crystal	symmetry	case	functional	remark	⁶⁷Zn isotropic hyperfine interaction A_iso [MHz]	⁶⁷Zn dipolar hyperfine coupling T (A∥ = a_iso + 2T) [MHz]
wurtzite ZnO	P63mc	S on O's site next to a vacancy of Zn, charge +1, spin 1/2, about C1 symmetry, nucleus: Zn with 3 O at 1.95 to 1.96 Å and 1 S at 2.42 Å, 2.42 Å from the atom with the most spin	DD-PBE0 on HSE06 geometries	the isotropic part lacks core polarization	-8.40	0.86